Simulation summary

Al2O3 [R-3c], corundum-type structure, in compression along [0001], other stresses relaxed by r²SCAN → length of the most stretched Al–O bond at 10% compressive strain 1.837 angstrom, length of the most stretched Al–O bond at 12% compressive strain 1.836 angstrom, length of the most stretched Al–O bond at 14% compressive strain 1.836 angstrom, length of the most stretched Al–O bond at 16% compressive strain 1.837 angstrom, length of the most stretched Al–O bond at 18% compressive strain 1.839 angstrom, length of the most stretched Al–O bond at 20% compressive strain 1.842 angstrom